O-Ru(EtCp)* on amorphous TiO2 (4.1 OH nm⁻²) formed from Ru(EtCp)2 and O-H* by EtCpH elimination, reaction Ru(EtCp)* + H2 → RuH(EtCp)* + H* (with that H on an atom that held the fragment), 1.46 nm² slab cell, gas phase at 10 Pa
functional: transition-state theory on r²SCAN+rVV10
remark: not checked against measurements; one patch of a glass that a learned potential made
log10 kr (reverse reaction, kr in s⁻¹) at 250 °C: 4.8